Simulation summary

Task: estimate the r²SCAN result for BaRh2P4 in I4/mmm.
Answer: elastic constant (C11) 202 GPa, elastic constant (C12) 74.6 GPa, elastic constant (C13) 77.3 GPa, elastic constant (C33) 213 GPa, elastic constant (C44) 62.9 GPa and elastic constant (C66) 38.5 GPa